Simulation summary

compound & space group & case & theory & remark & ionisation energy [eV] \\
\hline
TaMoSe$_4$ & Cm & 2D form, 2 layers & HSE12s+SOC & doubtful: this k-mesh is coarse for a metal & 5.57 \\
AgBi2S3F & P21/m & (010) surface, 3.9 Å film & HSEsol+SOC & - & 6.15 \\
CdInSbS & R3m & (11$\bar{2}$0) face, 11.0 Å film & DFT-PBEsol & - & 4.94 \\
NiO$_2$ & P6$_3$mc & 2D form, 2 layers & HSEsol & - & 9.72 \\
Cu$_2$CdSiS$_2$Se$_2$ & Fmm2 & (110) face, 8.3 Å film & DFT-PBEsol & - & 5.48 \\
FrZnBi & - & thin (11$\bar{2}$0)-oriented layer, about 9 Å thick, with P for the outermost Bi & DFT-PBEsol & - & 3.23 \\
Hf$_2$TiSiC$_4$ & P3m1 & (11$\bar{2}$0) face, 5.1 Å film & vdW-DF3-opt1 & - & 3.40 \\
CaCdI$_4$ & C2/m & 2D form, 2 layers & TASK & - & 7.08 \\
CaCuBi & F$\bar{4}$3m & (110) face, 4.7 Å film & DFT-HSE06 & - & 3.00 \\
ordered CdS$_{0.75}$Te$_{0.25}$ & Cm & (010) face, 4.2 Å film & vdW-DF3-opt1 & - & 6.08 \\
C3N2H4I & C2/m & sheet, 2 layers & DFT (LDA) & - & 5.78 \\
ordered Ga$_{0.5}$Al$_{0.5}$N & Cm & (010) face, 7.9 Å film & DFT-r2SCAN & - & 5.91 \\